ferroelectric lithium tantalate in R3c, No. 161, +1.6% [0001] uniaxial strain by DFT (PBEsol) -> length of lattice vector a 5.116 Å, lattice constant c 13.99 Å, mass density 7.410 g/cc, avg. NN distance r_NN 1.939 Å, d_min(Li–first shell) 2.042 Å, longest Li bond length in the first coordination shell 2.277 Å [measured: unstrained LiTaO3 (R3c): a = 5.143, c = 13.756 Å (single crystal), density 7.454 g/cm³]
ordered Cd0.5Zn0.5S in P3m1, No. 156 by DFT (PBE) -> length of lattice vector a 4.008 Å, lattice constant c 13.26 Å, mass density 4.356 g/cc, avg. NN distance r_NN 2.426 Å, d_min(S–first shell) 2.351 Å, longest S bond length in the first coordination shell 2.557 Å
ordered MoSe1.5Te0.5 in P3m1, No. 156, -1.6% biaxial strain parallel to (0001) by PBE+D3(BJ) -> length of lattice vector a 3.278 Å, lattice constant c 13.05 Å, mass density 7.607 g/cc, avg. NN distance r_NN 2.553 Å, d_min(Mo–first shell) 2.517 Å, longest Mo bond length in the first coordination shell 2.698 Å
Al8BC5 in R-3m, +0.8% uniaxial strain along [0001] by DFT (PBEsol) -> length of lattice vector a 3.362 Å, lattice constant c 50.95 Å, mass density 2.864 g/cc, avg. NN distance r_NN 1.990 Å, d_min(C–first shell) 1.932 Å, longest C bond length in the first coordination shell 2.210 Å
Ge3Si7 in Cm, +1% biaxial strain in the (100) plane by DFT (PBE) -> length of lattice vector a 13.03 Å, lattice constant b 3.968 Å, lattice constant c 9.718 Å, mass density 3.163 g/cc, avg. NN distance r_NN 2.396 Å, d_min(Ge–first shell) 2.432 Å
ditungsten boride in I4/mcm, No. 140, -2% biaxial strain parallel to (001) by DFT (PBE) -> length of lattice vector a 5.470 Å, lattice constant c 4.881 Å, mass density 17.21 g/cc, avg. NN distance r_NN 2.368 Å, d_min(B–first shell) 2.368 Å, longest B bond length in the first coordination shell 2.441 Å [measured: unstrained W2B (CuAl2 type (C16), I4/mcm): a = 5.56, c = 4.74 Å; unstrained W2B (I4/mcm): density 17.09 g/cm³]
Cd5ZnS3Se3 in P3m1, No. 156, -1% biaxial strain parallel to (0001) by DFT (r2SCAN) -> length of lattice vector a 4.142 Å, lattice constant c 20.86 Å, mass density 5.145 g/cc, avg. NN distance r_NN 2.523 Å, d_min(Cd–first shell) 2.533 Å, longest Cd bond length in the first coordination shell 2.646 Å
NiFe in R-3m, No. 166, +1% biaxial strain parallel to (0001) by DFT (PBEsol) -> length of lattice vector a 2.502 Å, lattice constant c 12.18 Å, mass density 8.641 g/cc, avg. NN distance r_NN 2.491 Å, d_min(Ni–first shell) 2.491 Å, longest Ni bond length in the first coordination shell 2.502 Å [measured: unstrained NiFe (tetrataenite, P4/mmm): density 8.275 g/cm³ (calculated from cell)]